formula  case  theory  remark  result
non-crystalline HfO₂ with 6.7 surface OH groups per square nanometer  HfCl4 adsorbed on a full inhibitor layer of 1,2-ethanedithiol (bound by ethanedithiol + OH* → C2H5S2* + H2O; 3.3 per nm²), less one molecule per cell,, 1.19 nm² slab cell, gas phase at 10 Pa  transition-state theory on rev-vdW-DF2//r2SCAN+rVV10  not checked against measurements; one patch of a glass that a learned potential made; with estimated vibrations  log10 of the equilibrium fractional coverage by the intact molecule, ignoring reactions (250 °C) -3.1
non-crystalline SiO₂ with 4.1 surface OH groups per square nanometer  reaction [C2H3O2]* + CoCp(CO)2 → [C2H3O2]Co(C5H5)(CO)* + CO (CoCp(CO)2 = dicarbonyl(cyclopentadienyl)cobalt) at a full inhibitor layer of acetic acid (bound by AcOH + OH* → C2H3O2* + H2O; 3.4 per nm²), 1.45 nm² slab cell, gas phase at 10 Pa  transition-state theory on ωB97M-V//r2SCAN+rVV10  not checked against measurements; an unconfirmed saddle; its electronic state is in doubt; one patch of a glass that a learned potential made; the slab has a lower form; with estimated vibrations  Arrhenius activation energy of the reaction from the adsorbed state (250 °C) 1.62 eV; log10 of the rate constant of the reaction from the adsorbed state in s⁻¹ (250 °C) -2.8; log10 of the reverse rate constant in s⁻¹ (250 °C) 11.3; log10 of the reaction probability per collision (250 °C) -14.1